1. monoclinic CaCrAl11 (space group C2/m): r²SCAN volume scaling exponent of the magnetic moment 2.29, inverse volume compressibility 78.8 GPa
2. trigonal PbCeTeO6 (space group P-31c): HSE calculated Eg^dir 2.83 eV, calculated band gap in the presence of spin-orbit coupling 2.72 eV, calculated minimum direct band gap with spin-orbit coupling 2.72 eV
3. trigonal Cs3KTl2H6 (space group P-3m1): r2SCAN+rVV10 average Bader volume per Cs atom 39.1 Å3, average Bader volume per K atom 21.4 Å3, average Bader volume per Tl atom 37.7 Å3, average Bader volume per H atom 13.4 Å3
4. hexagonal Sc4SiC2S (space group P-6m2): r²SCAN PDOS(EF) of scandium 3d orbitals per eV per atom of Sc 0.066, PDOS(EF) of silicon 3p orbitals per eV per atom of Si 0.35, PDOS(EF) of carbon 2p orbitals per eV per atom of C 0.009, PDOS(EF) of sulfur 3p orbitals per eV per atom of S 0.003
5. Mn5As (space group Cmmm): r²SCAN mean ε2 over 800–2500 nm (interband only, no Drude term) 30
6. CaLaMg4Pt2 (space group Amm2): r²SCAN bulk modulus B0 58 GPa
7. monoclinic ZnFe2(SeO3)4 (space group Pc): r2SCAN+U electric field gradient Vzz at Zn 4.04 ×10²¹ V/m², electric field gradient asymmetry η at the zinc nucleus 0.36, size of the Zn NMR quadrupolar coupling CQ 11.9 MHz, highest NQR transition frequency for Zn 3.49 MHz
8. tetragonal LaYIn2 (space group P4/mmm): r²SCAN dNN(La–In) 3.35 Å, dNN(Y–In) 3.35 Å
9. monoclinic BiMgSe2I (space group C2/m): HSE calculated VBM–CBM gap 2.37 eV
10. monoclinic Y2Co2Ge2C (space group C2/m): r²SCAN ωp 2.83 eV, Fermi velocity vF (rms) 3.21 ×10⁵ m/s, bulk resistivity × electron mean free path 20.6 ×10⁻¹⁶ Ω m², minimum plasma frequency 2.07 eV, plasma frequency along the direction where it is highest 3.41 eV, resistivity–mean free path product along the best axis 14.4 ×10⁻¹⁶ Ω m²
11. orthorhombic TmZn3 (space group Pnma): r²SCAN interband part of Im ε(ω) at a photon energy of 0.5 eV 66, interband part of Im ε(ω) at a photon energy of 0.75 eV 40, interband part of Im ε(ω) at a photon energy of 1 eV 40, interband part of Im ε(ω) at a photon energy of 1.25 eV 32, interband part of Im ε(ω) at a photon energy of 1.5 eV 31, interband part of Im ε(ω) at a photon energy of 2 eV 20
12. rhombohedral Ti2Co3Ga2 (space group R-3m): r²SCAN largest local spin moment inside an integration sphere 0.98 Bohr magnetons